Simulation summary

* KNa2TiCl6 (space group P1): hybrid DFT (HSE06) theoretical band gap Eg 2.74 eV